RbNaGeO<sub>3</sub> (Pna2<sub>1</sub>)
functional: r2SCAN
minimum Ge–O interatomic distance: 1.71 angstrom
minimum Na–O interatomic distance: 2.26 angstrom
minimum Rb–O interatomic distance: 2.90 angstrom

SrCuOSe (P6<sub>3</sub>mc)
functional: r2SCAN
minimum Cu–O interatomic distance: 1.90 angstrom
minimum Sr–O interatomic distance: 2.39 angstrom
minimum Cu–Se interatomic distance: 2.43 angstrom